According to PET-OMat-S (machine-learned potential), MnPdNi6 in P4/mmm has a softest optical mode frequency at q = 0 (negative if unstable) of 130.4 cm⁻¹.

According to EAM (force field), NiAgW2 in Pmmm has a softest optical mode frequency at q = 0 (negative if unstable) of -41.77 cm⁻¹.

At the r²SCAN+D4 level, ordered In0.5Ga0.5N in P-4m2 (-0.5% equibiaxial strain in (001)) shows a softest optical mode frequency at q = 0 (negative if unstable) of 150.0 cm⁻¹.

According to GGA-PBEsol, indium nitride (-0.75% equibiaxial strain in (11-20)) has a softest optical mode frequency at q = 0 (negative if unstable) of 82.78 cm⁻¹.

At the PET-OMat-S (machine-learned potential) level, W2NbGeSi5 in Cm shows a softest optical mode frequency at q = 0 (negative if unstable) of 120.4 cm⁻¹.

At the GGA-PBE level, silver nitrate in R3m shows a softest optical mode frequency at q = 0 (negative if unstable) of -160.4 cm⁻¹, an average electronic part of the relative permittivity of 3.304, a n∞ (orientational average) of 1.818 and a signed birefringence (nε − nω) of -0.349. When AgNO3 (Pbca) is measured, the refractive index is 1.729 (at 589 nm).

According to MACE-MPA-0 (machine-learned potential), AlInO3 in R32 has a softest optical mode frequency at q = 0 (negative if unstable) of 148.4 cm⁻¹.

According to PET-OMAD-S (machine-learned potential), ZnSnTe2 in I4/mcm has a softest optical mode frequency at q = 0 (negative if unstable) of -99.63 cm⁻¹.

According to PET-OMAD-S (machine-learned potential), strontium peroxide in I4/mmm has a softest optical mode frequency at q = 0 (negative if unstable) of -27.02 cm⁻¹.

According to PBE+D3(BJ), vanadium disulfide in P-3m1 has a softest optical mode frequency at q = 0 (negative if unstable) of 256.6 cm⁻¹.

At the PET-OMat-S (machine-learned potential) level, CdPbSSe in Pmm2 shows a softest optical mode frequency at q = 0 (negative if unstable) of 32.11 cm⁻¹.

At the GGA-PBE level, zinc oxide (uniaxial strain ∥ [0001]: -0.5%) shows a softest optical mode frequency at q = 0 (negative if unstable) of 92.02 cm⁻¹.

At the PET-MAD-S 1.6 (machine-learned potential) level, Li2PdAg in Fm-3m shows a softest optical mode frequency at q = 0 (negative if unstable) of 115.5 cm⁻¹.

According to GGA-PBE, BaFBr in F-43m (at 4 GPa) has a softest optical mode frequency at q = 0 (negative if unstable) of 87.95 cm⁻¹.

At the MACE-MPA-0 (machine-learned potential) level, AuNaClBr in R3m (same cell size and shape as NaAgClBr) shows a softest optical mode frequency at q = 0 (negative if unstable) of -47.63 cm⁻¹.

At the GGA-PBEsol level, Be2HgCdS4 in P3m1 (uniaxial strain ∥ [0001]: -1.5%) shows a softest optical mode frequency at q = 0 (negative if unstable) of 21.49 cm⁻¹.

According to r2SCAN meta-GGA, Al2Mo in P4/mmm (+1.5% equibiaxial strain in (001)) has a softest optical mode frequency at q = 0 (negative if unstable) of 162.2 cm⁻¹.

At the PET-MAD-S 1.6 (machine-learned potential) level, TiWO4 in Cmmm shows a softest optical mode frequency at q = 0 (negative if unstable) of 107.7 cm⁻¹.

According to GGA-PBE, AgLi2P in Cmcm has a softest optical mode frequency at q = 0 (negative if unstable) of -63.38 cm⁻¹.

According to GGA-PBE, Al2AsSb in P3m1 has a softest optical mode frequency at q = 0 (negative if unstable) of 55.84 cm⁻¹.

According to PET-OMAD-S (machine-learned potential), Zr5HfC3N3 in Cm has a softest optical mode frequency at q = 0 (negative if unstable) of 130.0 cm⁻¹.

According to SevenNet-l3i5 (machine-learned potential), Zr2GeO6 in Immm has a softest optical mode frequency at q = 0 (negative if unstable) of -244.2 cm⁻¹.

According to GGA-PBEsol, aluminum antimonide in Cmcm (uniaxial ε_[010] = +3%, ε⊥ = 0) has a softest optical mode frequency at q = 0 (negative if unstable) of 63.94 cm⁻¹.

According to SevenNet-0 (machine-learned potential), GaSc6N7 in C2/m has a softest optical mode frequency at q = 0 (negative if unstable) of 110.5 cm⁻¹.